{"compound": "USe2O7", "space_group": "P-1", "method": "r2SCAN+rVV10", "average volume per atom [Å³ per atom]": 16.7}
{"compound": "HfNb2Au", "space_group": "P4mm, no. 99", "method": "DFT-r2SCAN", "average volume per atom [Å³ per atom]": 18.6}
{"compound": "YCu2Zn10", "space_group": "Fmmm, no. 69", "method": "DFT-r2SCAN", "λ at the reflectance dip [nm]": 520, "reflectivity at the bottom of the spectral dip [%]": 60}
{"compound": "YMnCrO6", "space_group": "P-31c, no. 163", "method": "r2SCAN + SOC", "orbital moment of Mn for c-axis magnetisation [Bohr magnetons]": -0.015, "orbital moment of Cr for c-axis magnetisation [Bohr magnetons]": -0.014, "μ_orb of Mn (spins ∥ [1 −1 0]) [Bohr magnetons]": -0.018, "μ_orb of Cr (spins ∥ [1 −1 0]) [Bohr magnetons]": -0.036}
{"compound": "Ba2PbB6O12", "space_group": "R-3c, no. 167", "method": "DFT-r2SCAN", "ab-plane hole mass [mₑ]": 2.5, "effective hole mass along the crystallographic c axis [mₑ]": 11}
{"compound": "LaMnGe3", "space_group": "P63/mmc, no. 194", "method": "DFT-r2SCAN", "orbital-resolved DOS at EF for La 5d (eV⁻¹ per La atom)": 0.34, "orbital-resolved DOS at EF for La 4f (eV⁻¹ per La atom)": 0.13, "orbital-resolved DOS at EF for Mn 3d (eV⁻¹ per Mn atom)": 0.51, "orbital-resolved DOS at EF for Ge 4s (eV⁻¹ per Ge atom)": 0.074, "orbital-resolved DOS at EF for Ge 4p (eV⁻¹ per Ge atom)": 0.27}
{"compound": "SrCaN", "space_group": "P3m1, no. 156", "method": "r2SCAN+rVV10", "shear elastic modulus [GPa]": 11.9, "elastic modulus (E) [GPa]": 31.9, "Poisson ratio": 0.34, "ρ_calc [g/cc]": 2.97, "bulk modulus (K) [GPa]": 30.5, "universal anisotropy index (5G_V/GR + KV/KR − 6)": 24}
{"compound": "YZrCo6B4", "space_group": "Pmmm, no. 47", "method": "DFT-r2SCAN", "closest Co–B contact distance [Å]": 2.04, "closest Zr–Co contact distance [Å]": 2.85, "closest Y–B contact distance [Å]": 2.88}
{"compound": "La2AgZn3Ge4", "space_group": "P-4m2, no. 115", "method": "DFT-r2SCAN", "real dielectric function ε1(633 nm)": 0.62, "Im(ε) at 633 nm": 25}
{"compound": "C5H9N2O4P", "space_group": "P21", "method": "r2SCAN+rVV10", "average QTAIM charge of C [e]": 0.31, "average QTAIM charge of H [e]": 0.37, "average QTAIM charge of P [e]": 3.88, "average QTAIM charge of O [e]": -1.52, "average QTAIM charge of N [e]": -1.36}
{"compound": "Sr8Rh3TaO16", "space_group": "I-4, no. 82", "method": "DFT-r2SCAN", "logarithmic derivative of the magnetic moment with respect to volume": 0.26, "bulk modulus (K) [GPa]": 138}
{"compound": "Rb2Ba(CO3)2", "space_group": "R-3m, no. 166", "method": "r2SCAN + SOC", "spin splitting of the valence band [meV]": 0.00, "linear spin-splitting coefficient for holes [eV Å]": 0.00, "spin splitting of the conduction band [meV]": 0.00, "spin-splitting parameter α of the conduction band [eV Å]": 0.00}
{"compound": "NaAgPdSe2", "space_group": "Cmc21, no. 36", "method": "DFT-r2SCAN", "closest Pd–Se contact distance [Å]": 2.48, "closest Ag–Se contact distance [Å]": 2.70, "closest Na–Se contact distance [Å]": 3.00}
{"compound": "LaCoSn3", "space_group": "I4mm", "method": "DFT-r2SCAN", "enthalpy of formation [eV per atom]": -0.43}
{"compound": "Y2MgRh4Ga3", "space_group": "P-4m2", "method": "DFT-r2SCAN", "average QTAIM charge of Y [e]": 1.81, "average QTAIM charge of Mg [e]": 1.51, "average QTAIM charge of Rh [e]": -1.35, "average QTAIM charge of Ga [e]": 0.08}
{"compound": "SrAl2TiO6", "space_group": "C2/c, no. 15", "method": "r2SCAN shifted to the HSE06 gap", "n(0)": 1.75, "optical dielectric constant": 3.08, "index of refraction at 589 nm": 1.78, "zero-frequency electronic birefringence Δn(0)": 0.088, "birefringence Δn at 589 nm": 0.092, "Abbe value": 44}